Computed values

We ran r2SCAN+rVV10 on rev-vdW-DF2 geometries on an ordered monolayer of the thiol C7H8S (R-SH → RS* + ½ H2, R = benzyl) on bare Ta(110) surface (5.21 molecules per square nanometre, with 2 in the computational cell) (remark: not checked against measurements) and found that its reaction energy per molecule (from the uncoated surface and the gas, negative if favourable) is -3.15 eV and its work function of the uncoated surface is 5.02 eV.
We ran HSE06 on r2SCAN geometries on a Ga atom (bonded to 4 O; 3.57 Å from the defect) at an O vacancy holding one H (charge -1; as H on metal; the missing O was bonded to 3 In; nearest metals In at 1.7 Å, In at 1.8 Å, In at 2.2 Å, Zn at 3.1 Å and In at 3.2 Å) in amorphous InGaZnO4 (remark: such values missed their lab check; a learned potential made the glass; it may ionize in a larger cell; metals trap two of the electrons, and in HSE06 such forms are almost never as stable as charge +1) and found that its quadrupole coupling C_Q of ⁷¹Ga is -16.8 MHz.
When the etch step (*Ge)2(*GeH)GeF + HCl(g) → (*Ge)2GeClF + *GeH2 (HCl breaking the Ge-Ge dimer bond) on (2×1)-reconstructed Ge(100) surface with each dimer atom capped by a single H (A_cell = 1.28 nm²) is calculated with HSE06-D3(BJ)//r2SCAN+rVV10 with a ωB97M-V cluster correction (remark: not checked against measurements), the adsorption energy before reaction (negative if bound) is -0.41 eV.
When a Nb-on-Cd substitution (Nb_{Cd}) in cubic CdTe (μ_tot(q = +2) = 1 μB, μ_tot(q = +1) = 2 μB) is calculated with HSE06, the transition level above valence band (+2/+1) is 0.11 eV and the transition level below conduction band (+2/+1) is 1.41 eV.
When interstitial Co in Al2SbAs (P-4m2) (an ordered alloy, with the pure elements as reservoirs) is calculated with rev-vdW-DF2 with HSE06 band edges (remark: a lower state may be missing; not checked against measurements), the formation energy with Fermi level in mid gap is 1.59 eV and the most stable charge with Fermi level in mid gap is 1 e.
We ran DLPNO-CCSD(T)/CBS//B3LYP-D4 plus ωB97M-V/SMD solvation on the aqueous oxidation of the Si-Si bond of SiH3-SiH3 (a cluster model of silicon) by HO2⁻ (no further explicit waters, etchant at 1 mol/L, multistep oxidation) (remark: this method missed its lab check; with so few waters the barrier may be far off) and found that its Gibbs energy barrier at 25 °C (largest rise from the reactants or any minimum reached first) is 31.3 kJ/mol and its log10 of the Eyring rate per bond in s⁻¹ (25 °C, 1 mol/L of etchant) is 7.3.
We ran PBEsol ΔSCF on r2SCAN+rVV10 geometries on an O atom (in O4Ru; bonded to Ru, and to 2 Ga of the surface) of reacted RuO4 (split into O3Ru (on Ga and N) and O (on Ga)) on clean GaN(101̄0) (θ = 1.01 nm⁻²) (remark: its lab check passed, but had no case like this; other products may be lower; less sure, as electrons probably drifted into a level that the hole pulls down) and found that its core-level O 1s binding energy (from the vacuum level of the adsorbate-free surface, calibrated to one measured line) is 534.79 eV.
When a ferroelectric o-phase (Pca21) Hf₀.₅Zr₀.₅O₂ (001) layer between two grounded Ti-terminated TiB₂ (0001) contacts (8 cation planes thick, ordered alloy, AlB2-type TiB2 strained to fit the film, abrupt single-domain model, polarization counted from cubic fluorite, polarized from bottom to top, with one O moved from the film's outermost layer into the electrode at the bottom interface, one per 79 Å², neutral cell) is calculated with RPBE on r2SCAN+rVV10 geometries (remark: the same calculation in r2SCAN+rVV10 missed its lab check; includes a change in the film far from the defect), the energy to move that O into the electrode is 7.32 eV.
When the ALD surface step MoO₂Cl₂* + Al* → MoO₂Cl* + AlCl* on Mo(110) with 14.3 nm⁻² of preadsorbed Al (slab cell with a surface area of 1.12 nm²) is calculated with RPBE//rev-vdW-DF2 (remark: it may split as it lands; the barrier may be too low, as DFT didn't follow the whole path), the activation barrier from the separately adsorbed reactants is 0.68 eV.
We ran ωB97M-V//ωB97X-D3(BJ) on the gas-phase Hhfac-elimination reaction Rh(hfac)(CO)₂ + CH₃OH → Rh(CH₃O)(CO)₂ + Hhfac (Hhfac: hexafluoroacetylacetone (enol), hfac: hexafluoroacetylacetonate) (remark: this method missed its lab check on transition metals' reaction enthalpies) and found that its reaction enthalpy at 298 K is 167.2 kJ/mol, its Gibbs energy of reaction at 100 °C and 1 bar is 150.7 kJ/mol, its Gibbs energy of reaction at 200 °C and 1 bar is 146.3 kJ/mol, its Gibbs energy of reaction at 300 °C and 1 bar is 141.8 kJ/mol and its Gibbs energy of reaction at 400 °C and 1 bar is 137.5 kJ/mol.
We ran rev-vdW-DF2 on atomic H on Co/Si-terminated CoSi(100) precovered with 1.9 cyclopentadienyl (Cp) groups per nm² (slab cell with a surface area of 1.56 nm²) and found that its net Bader charge on the adsorbate is -0.22 e, its work function change on adsorption is 0.07 eV and its highest harmonic wavenumber of the adsorbate is 1819 cm-1.
We ran a mean-field microkinetic model on RPBE//rev-vdW-DF2 (worse than guessing on published processes) on plasma-free ALD of TiSi on the Si-terminated (210) face of TiSi (axes ordered b < c < a) with sequential Ti(N(CH₃)₂)4, Si₂Cl₆ and H₂ pulses (doses: 10 Pa for 2 s then 100 Pa for 10 s then 100 Pa for 10 s, with 5 s purges) (remark: this model missed its lab check; growth from the precursor alone may be false; the model has no sink for the precursor's carbon, so any that stays limits growth; saturation is unsure, as dense layers rebuild the surface; no growth of TiSi; that may be false, as this functional puts deposition too far uphill) and found that its net Si growth per cycle (100 °C) is 0.00 atoms/nm², its net Ti growth per cycle (100 °C) is 0.00 atoms/nm², its net Si growth per cycle (200 °C) is 0.00 atoms/nm², its net Ti growth per cycle (200 °C) is 0.00 atoms/nm², its net Si growth per cycle (300 °C) is 0.00 atoms/nm² and its net Ti growth per cycle (300 °C) is 0.00 atoms/nm².
We ran r²SCAN on TiB2 (P6/mmm) (AlB2-type structure, in tension along [2-1-10], other stresses relaxed) and found that its transverse strain (perpendicular to the load and to [0001], at 15% tensile strain) is -0.6 % and its transverse strain (perpendicular to the load and to [0001], at 17.5% tensile strain) is -0.8 %.
When a P-on-Te substitution (P_{Te}) in zinc-blende ZnTe (q = -1, point group Td) is calculated with RPBE at r2SCAN's lattice, the mean distance from P to 4 Zn neighbours (for the defect's P, 64-site cell, one k-point) is 2.329 Å.
We ran LAK with a full core hole on r2SCAN geometries on an O atom (neighbours Ga at 1.97 Å (which has 5 O), In at 2.15 Å (5 O), Ga at 2.15 Å (6 O), In at 2.28 Å (6 O)) in amorphous ternary oxide containing indium and gallium in a mole ratio of 1 to 2 (pristine structure from quench run 1, 1 eV line broadening, absolute energy scale set by the measured peak of ZnO) (remark: not checked against measurements; a learned potential made the glass) and found that its peak cross-section of the O K-edge absorption (1st of 4 peaks) is 0.98 Mb, its peak cross-section of the O K-edge absorption (2nd of 4 peaks) is 1.03 Mb, its peak cross-section of the O K-edge absorption (3rd of 4 peaks) is 0.59 Mb and its peak cross-section of the O K-edge absorption (4th of 4 peaks) is 0.51 Mb.
We ran r²SCAN on lateral B diffusion within the coincidence-lattice interface of Cu(111) on N-terminated TiN(111) (4:3 lattice match, 30° rotation, strains of -2.4% and -2.4% in TiN) (remark: this method missed its lab check; an idealized interface) and found that its segregation energy from its most stable site in bulk Cu (negative if bound) is -1.18 eV.